DFT results

With r²SCAN, we obtain for Ta₃W₁₂MoN₂₄ (tantalum tungsten molybdenum nitride) (space group P3̄1m) a magnetization M of 0.00 μB per atom.

With r²SCAN, we obtain for SrB₂S₄ (space group P2₁/c) a magnetization M of 0.00 μB per atom.

With r²SCAN, we obtain for Cs₂Na₂SnSi₁₁As₁₀P₂ (space group P1) a magnetization M of 0.00 μB per atom.

Calculations on K₂BaGeTe₄ (space group P4̄2₁c) with r²SCAN yield a magnetization M of 0.00 μB per atom.

With r²SCAN, we obtain for SrPbPt2O6 (space group P21/m) a magnetization M of 0.00 μB per atom.

Calculations on TiGe2O6 (space group C2/c) with r²SCAN yield a magnetization M of 0.00 μB per atom.

Calculations on NiIr₁₁PtCdSn₁₂Bi₂ (space group R3m) with r²SCAN yield a magnetization M of 0.00 μB per atom.

With r²SCAN, we obtain for Pb₇Ti₃O₇I₁₂ (space group P3̄) a magnetization M of 0.00 μB per atom.

With rev-vdW-DF2, we obtain for Ge4As2Te7 (space group R3m) a magnetization M of 0.00 μB per atom.

Calculations on Y5AgBi3 (space group P63/mcm) with r²SCAN yield a magnetization M of 0.20 μB per atom.

With r²SCAN, we obtain for YCuTh₂O₅Se (space group P4/nmm) a magnetization M of 0.00 μB per atom.

Calculations on Ca23HgSn4O32 (space group Cmmm) with r2SCANh yield a magnetization M of 0.00 μB per atom.

With r²SCAN, we obtain for Na3VO4 (space group Pnma) a magnetization M of 0.00 μB per atom.

With r²SCAN, we obtain for Sr2CuO2Cl (space group R-3m) a magnetization M of 0.00 μB per atom.

With r2SCAN+U, we obtain for Ba₈Co₅Ge₇O₂₈ (space group P1) (remark: the magnetic order is undecided) a magnetization M of 0.06 μB per atom.

Calculations on EuIn11Ge6Te35I (space group P1) with r2SCAN+rVV10 (remark: the magnetic order is undecided) yield a magnetization M of 0.13 μB per atom.